Computed values

According to r²SCAN+rVV10, Co(CO)3(NO) adsorbed on Si(100)-(2×1), with one H on each dimer atom (coverage 0.85 per nm², intact) (remark: at best metastable, as a reacted form is lower in r2SCAN+rVV10) has a surface deformation energy of 0.01 eV, an E_def(adsorbate) of 0.01 eV, an adsorbate-surface interaction energy E_int at the adsorbed geometry of -0.34 eV and a change in nonlocal dispersion energy on adsorption of -0.28 eV.
At the r²SCAN+rVV10 level, acetic acid adsorbed on α-quartz SiO2(0001) with 9.7 geminal silanols per nm² (molecular adsorbate, areal density 0.70 nm⁻²) shows a surface deformation energy of 0.64 eV, an E_def(adsorbate) of 0.11 eV, an adsorbate-surface interaction energy E_int at the adsorbed geometry of -1.48 eV and a change in nonlocal dispersion energy on adsorption of -0.19 eV.
At the r²SCAN+rVV10 level, ZnEt2 adsorbed on chlorinated monoclinic HfO2(-111), with 2.3 terminal Cl and 6.9 bridging Cl per nm² (molecular adsorbate, areal density 0.76 nm⁻²) shows a surface deformation energy of 0.01 eV, an E_def(adsorbate) of 0.02 eV, an adsorbate-surface interaction energy E_int at the adsorbed geometry of -0.58 eV and a change in nonlocal dispersion energy on adsorption of -0.36 eV.
According to r²SCAN+rVV10, tBuCOOH adsorbed on amorphous Al2O3 with 7.2 OH per nm² (molecular adsorbate, areal density 0.90 nm⁻²) (remark: one small patch, and a learned potential made the glass; the surface is metastable, as it has a lower form) has a surface deformation energy of 0.57 eV, an E_def(adsorbate) of 0.19 eV, an adsorbate-surface interaction energy E_int at the adsorbed geometry of -2.32 eV and a change in nonlocal dispersion energy on adsorption of -0.33 eV.